Gd3MgAlS7 [P63]; r2SCAN; average on-site plus induced spin moment μ_s per Gd 7 μ_B
MnW3(PO4)6 [R3]; r2SCAN+U (remark: Some of its fitted couplings may be false, so none of these values can be relied on); average on-site plus induced spin moment μ_s per Mn 5 μ_B
FeAu2InO6 [C2/c, No. 15]; r2SCAN; average on-site plus induced spin moment μ_s per Fe 4.85 μ_B
SrVO3 [P-1, No. 2]; r2SCAN+U; average on-site plus induced spin moment μ_s per V 1 μ_B